Computed values

| Formula | Symmetry | System | Functional | E_form [eV per atom] | measured |
|---|---|---|---|---|---|
| PrNi4Ge (praseodymium nickel germanide) | Cmmm | - | PBE | -0.44 | - |
| OsGaAl intermetallic | Fdd2 | - | PBE | -0.36 | - |
| CaCN2 | R-3m | - | r²SCAN+rVV10 | -1.06 | formation enthalpy = -83.8 kcal/mol (298 K) |
| LaAu2 | P6/mmm | no spin | r2SCAN | -0.89 | - |